Calculations on KBe4As3 (space group R-3m) (no spin) with r2SCAN yield a G of 45 GPa and an elastic modulus (E) of 108 GPa.
With r2SCAN+rVV10, we obtain for CaI2 (space group I4_1/amd) a ΔHf of -1.79 eV per atom. When CaI2 (P-3m1) is measured, the formation enthalpy is -127.8 kcal/mol.